{"compound": "clean Cu(100)", "system": "ordered monolayer of the phosphonic acid C2H7O3P (R-PO(OH)2 → RPO3H* + ½ H2, R = ethyl), 3.94 molecules per nm², 1 per cell", "method": "rev-vdW-DF2", "average number of molecule–surface bonds [per molecule]": 3, "mean bond length between adsorbate O and surface Cu [Å]": 2.11}
{"compound": "pristine TiN(100)", "system": "ordered monolayer of the thiol C2H6S (R-SH → RS* + ½ H2, R = ethyl), 4.48 molecules per nm², 2 per cell", "method": "rev-vdW-DF2", "average number of molecule–surface bonds [per molecule]": 2, "mean bond length between adsorbate S and surface Ti [Å]": 2.62}